Computed values

| Crystal | Space group | Functional | Im ε_inter at ħω = 3 eV | Im ε_inter at ħω = 5 eV |
|---|---|---|---|---|
| SrMgAgGe2 | I-4m2 | DFT (r2SCAN) | 10 | 8.5 |
| Ba2InGa3Ge4 | P-4m2 | DFT (r2SCAN) | 20 | 6.2 |
| Mg8Pd2Zn | Cm | DFT (r2SCAN) | 6.2 | 2.2 |
| AuTe2F | Cm | r²SCAN+rVV10 | 7.5 | 9.0 |